According to r²SCAN+rVV10, a loss peak (mostly the O-H stretch of hydrogen-bonded OH bonded to Si; the lower in wavenumber of 2 such) in the infrared difference spectrum (after less before, reacting groups only, field normal to the surface, 20 cm-1 line width) of the step Hf-O-H* + SiH(NMe2)3 → Hf-O-SiH(NMe2)2* + HNMe2 (earlier: HfCl4 binds at O-H and loses Cl as HCl, then H2O replaces the grafted group's Cl with OH, releasing HCl (three times)) on α-cristobalite SiO2(101) with 4.9 single silanols per nm² (1.6 nm² cell) (remark: not checked against measurements; the product may have lower forms) has a decrease in IR intensity per cell (single-line equivalent, matched by peak height) of 67 km/mol.